1. Ba2YFeO5 in Cmc21: r2SCAN+U n(O 2p) per atom summed over filled states 5.2, occupied O 2p band center relative to the valence band maximum -1.43 eV
2. orthorhombic Ga$_2$PdSrSi in Imm2: DFT-r2SCAN n(Si 3p) per atom summed over filled states 3.1, Si 3p-band center vs. E$_F$ (occupied states) -3.15 eV
3. tetragonal Pt$_3$VCa$_2$Si$_4$ in P$\bar{4}$m2: DFT-r2SCAN n(V 3d) per atom summed over filled states 4.0, V 3d-band center vs. E$_F$ (occupied states) -1.60 eV, n(Pt 5d) per atom summed over filled states 9.0, Pt 5d-band center vs. E$_F$ (occupied states) -4.38 eV, n(Si 3p) per atom summed over filled states 3.1, Si 3p-band center vs. E$_F$ (occupied states) -3.66 eV
4. tetragonal AlMgLa$_2$ in P4/mmm: DFT-r2SCAN n(La 5d) per atom summed over filled states 2.5, La 5d-band center vs. E$_F$ (occupied states) -1.49 eV, n(La 4f) per atom summed over filled states 0.1, La 4f-band center vs. E$_F$ (occupied states) -0.86 eV, n(Al 3p) per atom summed over filled states 2.0, Al 3p-band center vs. E$_F$ (occupied states) -1.51 eV
5. triclinic Tl$_2$GeSe$_3$ in P$\bar{1}$: r2SCAN+rVV10 n(Tl 6s) per atom summed over filled states 1.9, occupied Tl 6s band center relative to the valence band maximum -4.47 eV, n(Tl 6p) per atom summed over filled states 1.0, n(Ge 4s) per atom summed over filled states 1.3, occupied Ge 4s band center relative to the valence band maximum -9.56 eV, n(Ge 4p) per atom summed over filled states 2.3
6. tetragonal Mo$_2$WNb in P4/mmm: DFT-r2SCAN n(Nb 4d) per atom summed over filled states 4.2, Nb 4d-band center vs. E$_F$ (occupied states) -2.49 eV, n(W 5d) per atom summed over filled states 4.8, W 5d-band center vs. E$_F$ (occupied states) -2.69 eV, n(Mo 4d) per atom summed over filled states 5.2, Mo 4d-band center vs. E$_F$ (occupied states) -2.51 eV
7. triclinic C$_{10}$H$_{17}$Cl$_5$ORuS$_2$ in P$\bar{1}$: r2SCAN+rVV10 n(O 2p) per atom summed over filled states 4.4, occupied O 2p band center relative to the valence band maximum -6.41 eV, n(S 3p) per atom summed over filled states 3.7, occupied S 3p band center relative to the valence band maximum -4.19 eV, n(Cl 3p) per atom summed over filled states 5.3, occupied Cl 3p band center relative to the valence band maximum -2.94 eV
8. C6H8MnN2O4S in Cmcm: r2SCAN+rVV10 n(N 2p) per atom summed over filled states 4.1, occupied N 2p band center relative to the valence band maximum -6.77 eV, n(H 1s) per atom summed over filled states 0.6, occupied H 1s band center relative to the valence band maximum -7.32 eV, n(Mn 3d) per atom summed over filled states 5.2, occupied Mn 3d band center relative to the valence band maximum -2.00 eV